With PBEsol on rescaled r²SCAN geometries, we obtain for a P_i center in tungsten disilicide (I4/mmm) (PH3/H2 atmosphere at 1 bar per gas, in the absence of compound formation) (remark: not checked against measurements) a log10 of the equilibrium concentration of dissolved P in atoms per host atom at 100 °C of -83.3, a log10 of the equilibrium concentration of dissolved P in atoms per host atom at 400 °C of -45.8 and a log10 of the equilibrium concentration of dissolved P in atoms per host atom at 800 °C of -28.3.